DFT results

Calculations on a surface Y atom (bonded to 5 O, and to 2 O of the adsorbate; 1.1 Å below the adsorbate-free surface's top heavy atom) beside reacted hexafluoroacetylacetone (enol) (split into C5HF6O2 (on Y) and H (on O)) on clean Y2O3(111) (bixbyite, space group Ia-3) (θ = 0.52 nm⁻²) with PBEsol ΔSCF on r²SCAN+rVV10 geometries (remark: its lab check passed, but had no case like this; other products may be lower; less sure for a transition metal in a compound) yield an yttrium 3d5/2 core-electron binding energy shift (ΔCEBE) from the same level in the substrate of 0.29 eV.